Computed values

Formula; Space group; Functional; Result
CuTe2Y; P3m1; r²SCAN+rVV10; "rms vibrational amplitude of yttrium in the c direction at 298 K 0.105 Å; root mean square atomic displacement (Y, ⊥ c, 298 K) 0.096 Å; rms vibrational amplitude of copper in the c direction at 298 K 0.125 Å; root mean square atomic displacement (Cu, ⊥ c, 298 K) 0.121 Å; rms vibrational amplitude of tellurium in the c direction at 298 K 0.093 Å; root mean square atomic displacement (Te, ⊥ c, 298 K) 0.098 Å"
Ba3Bi2O9Ru; P-1; r2SCAN; "rms displacement of Ru along the a axis at 298 K 0.060 Å; √⟨u_b²⟩ of Ru at 298 K 0.062 Å; rms vibrational amplitude of ruthenium in the c direction at 298 K 0.062 Å; rms displacement of O along the a axis at 298 K 0.124 Å; √⟨u_b²⟩ of O at 298 K 0.128 Å; rms vibrational amplitude of oxygen in the c direction at 298 K 0.121 Å"